LDA run on ordered Mg0.5Hg0.5S [R3m] finished: bulk modulus B_0 = 61 GPa